Compound & Symmetry & System & Theory & Result \\
\hline
MoLaCsO$_5$ & P4/nmm & - & PET-MAD-S 1.6 (machine-learned potential) & lowest optical phonon at the zone centre (negative if imaginary) 40.70 cm⁻¹ \\
Pb$_3$Se$_2$Te & P-3m1 & ε$_{biax}$ = +1.5% in the (0001) plane & PW91 & lowest optical phonon at the zone centre (negative if imaginary) 15.66 cm⁻¹ \\
Cs2IBr & Fm-3m & +1.6% biaxial strain in the (001) plane, other dimensions held & DFT (PBEsol) & lowest optical phonon at the zone centre (negative if imaginary) 48.26 cm⁻¹; mean electronic relative permittivity 3.245 \\
VW3 & Cmmm & - & PET-OMAD-S (machine-learned potential) & lowest optical phonon at the zone centre (negative if imaginary) 91.98 cm⁻¹ \\
NaBiPI & R3m & - & DFT (r2SCAN) & lowest optical phonon at the zone centre (negative if imaginary) 51.85 cm⁻¹ \\
hexagonal trisodium antimonide & P6$_3$/mmc & keeping the Na$_3$Bi lattice & PET-OMat-S (machine-learned potential) & lowest optical phonon at the zone centre (negative if imaginary) 39.57 cm⁻¹ \\
wurtzite boron monophosphide & - & ε$_{biax}$ = -0.5% in the (0001) plane & DFT (LDA) & lowest optical phonon at the zone centre (negative if imaginary) 218.5 cm⁻¹ \\
Pb$_2$W & P6$_2$22 & keeping the WSn$_2$ lattice & DFT (PBE) & lowest optical phonon at the zone centre (negative if imaginary) 49.10 cm⁻¹ \\
Ta$_2$SiC & P4/mmm & - & PET-OMAD-S (machine-learned potential) & lowest optical phonon at the zone centre (negative if imaginary) -109.7 cm⁻¹ \\
ordered Ga$_{0.25}$Al$_{0.75}$N & P3m1 & ε$_{biax}$ = +1.5% in the (0001) plane & DFT (PBEsol) & lowest optical phonon at the zone centre (negative if imaginary) 134.1 cm⁻¹; mean electronic relative permittivity 4.893 \\
thortveitite-type lutetium disilicate & - & keeping the Sc$_2$Si$_2$O$_7$ lattice & DFT (PBE) & lowest optical phonon at the zone centre (negative if imaginary) 84.75 cm⁻¹ \\
AlInO$_3$ & P6$_3$/mmc & under uniaxial strain of +0.5% in the [0001] direction & PET-OMat-S (machine-learned potential) & lowest optical phonon at the zone centre (negative if imaginary) 90.73 cm⁻¹ \\
SiO2 & Imma & +1.6% biaxial strain in the (100) plane & DFT (PBE) & lowest optical phonon at the zone centre (negative if imaginary) -33.03 cm⁻¹ \\
Sc2AlN3 & I4/mmm & - & SevenNet-0+D3(BJ) (machine-learned potential) & lowest optical phonon at the zone centre (negative if imaginary) -99.41 cm⁻¹ \\
CaF2-type nickel disilicide & - & +0.75% [001]/[110] shear strain & SevenNet-l3i5 (machine-learned potential) & lowest optical phonon at the zone centre (negative if imaginary) 262.5 cm⁻¹ \\
cubic perovskite barium titanium oxide & - & +1.5% [110]/[001] shear strain & PET-OMAD-S (machine-learned potential) & lowest optical phonon at the zone centre (negative if imaginary) -195.3 cm⁻¹ \\